Simulation summary

Within r²SCAN, CaCd4Mn2O8 in Immm is found to have a maximum atomic magnetic moment μ_max of 4.29 μ_B, a J_s of 0.00 T and a FM stabilisation energy against the most favourable competing order of -1.6 meV per magnetic atom. Within HSE06, monoclinic Bi2O3S2Sr2 in C2, monoclinic is found to have a theoretical energy band gap of 2.53 eV.